Simulation summary

Task: estimate the r²SCAN result for the (112̄0) face of B₂AsSb in No. 160 (3.5 Å film).
Answer: ionization energy 5.33 eV